Calculations on K2(H3PO4)(SeO4) in Pc with r²SCAN yield a mean Bader basin volume (K) of 19.9 Å³, a mean Bader basin volume (H) of 1.3 Å³, a mean Bader basin volume (P) of 2.9 Å³, a mean Bader basin volume (Se) of 8.5 Å³ and a mean Bader basin volume (O) of 17.9 Å³.
With r²SCAN+rVV10, we obtain for RbNb4Br11 in Pmma a mean Bader basin volume (Rb) of 29.7 Å³, a mean Bader basin volume (Nb) of 14.4 Å³ and a mean Bader basin volume (Br) of 30.8 Å³.
Calculations on CuInCr4S8 in R3m with r²SCAN yield a mean Bader basin volume (Cu) of 14.3 Å³, a mean Bader basin volume (In) of 14.4 Å³, a mean Bader basin volume (Cr) of 10.6 Å³ and a mean Bader basin volume (S) of 23.5 Å³.
With r²SCAN+rVV10, we obtain for BaCeCuTe3 in Cmcm a mean Bader basin volume (Ba) of 28.6 Å³, a mean Bader basin volume (Ce) of 22.0 Å³, a mean Bader basin volume (Cu) of 16.9 Å³ and a mean Bader basin volume (Te) of 42.7 Å³.
Calculations on Ba3Sc2S6 in I4/mmm with r²SCAN+rVV10 yield a mean Bader basin volume (Ba) of 27.2 Å³, a mean Bader basin volume (Sc) of 10.9 Å³ and a mean Bader basin volume (S) of 33.0 Å³.
Calculations on Nb2NiOsSn2 in I-42d with r²SCAN yield a mean Bader basin volume (Nb) of 15.7 Å³, a mean Bader basin volume (Ni) of 16.3 Å³, a mean Bader basin volume (Os) of 23.7 Å³ and a mean Bader basin volume (Sn) of 21.2 Å³.
Calculations on Co(NH3)6(SeCN)Cl2 in C2/m with r²SCAN+rVV10 yield a mean Bader basin volume (Co) of 7.7 Å³, a mean Bader basin volume (C) of 11.0 Å³, a mean Bader basin volume (N) of 14.2 Å³, a mean Bader basin volume (H) of 3.4 Å³, a mean Bader basin volume (Se) of 34.9 Å³ and a mean Bader basin volume (Cl) of 34.3 Å³.
With r²SCAN, we obtain for ordered Sr0.5Ca0.5Au2In in R-3m a mean Bader basin volume (Sr) of 19.2 Å³, a mean Bader basin volume (Ca) of 13.5 Å³, a mean Bader basin volume (Au) of 28.6 Å³ and a mean Bader basin volume (In) of 21.5 Å³.
Calculations on LaYGa2 in P4/mmm with r²SCAN yield a mean Bader basin volume (La) of 24.7 Å³, a mean Bader basin volume (Y) of 17.2 Å³ and a mean Bader basin volume (Ga) of 28.4 Å³.
Calculations on TcBr3 in P63/mcm with r²SCAN+rVV10 yield a mean Bader basin volume (Tc) of 14.4 Å³ and a mean Bader basin volume (Br) of 32.1 Å³.
Calculations on LiPd4P2 in Cmmm with r²SCAN yield a mean Bader basin volume (Li) of 3.9 Å³, a mean Bader basin volume (Pd) of 17.9 Å³ and a mean Bader basin volume (P) of 15.7 Å³.
Calculations on La2CuZn7 in P-4m2 with r²SCAN yield a mean Bader basin volume (La) of 23.0 Å³, a mean Bader basin volume (Cu) of 17.2 Å³ and a mean Bader basin volume (Zn) of 18.2 Å³.
With r²SCAN+rVV10, we obtain for Fr2OsO3 in P63/mmc a mean Bader basin volume (Fr) of 42.9 Å³, a mean Bader basin volume (Os) of 28.8 Å³ and a mean Bader basin volume (O) of 18.9 Å³.
With r²SCAN+U, we obtain for Cs3NpO2Cl4 in C2/c a mean Bader basin volume (Cs) of 38.8 Å³, a mean Bader basin volume (Np) of 17.5 Å³, a mean Bader basin volume (O) of 18.1 Å³ and a mean Bader basin volume (Cl) of 36.6 Å³.
With r²SCAN, we obtain for Sc6Pd2In in Immm a mean Bader basin volume (Sc) of 15.6 Å³, a mean Bader basin volume (Pd) of 30.9 Å³ and a mean Bader basin volume (In) of 40.9 Å³.
With r²SCAN+rVV10, we obtain for Pd3AuBi8 in R-3 a mean Bader basin volume (Pd) of 21.0 Å³, a mean Bader basin volume (Au) of 25.1 Å³ and a mean Bader basin volume (Bi) of 28.0 Å³.